DFT results

La6AlSb2, (10-10)-oriented film, thickness ≈ 7 Å, indices referred to the ordered cell, Lu substituted for the outermost La by HSE06 -> work function 3.15 eV
Ga3AlAs2Sb2 (Cmm2), point defect Al_As^0, 32-atom supercell, elemental reference states by LDA (remark: doubtful: it includes the strain energy of another functional's geometry) -> ΔE_f 1.96 eV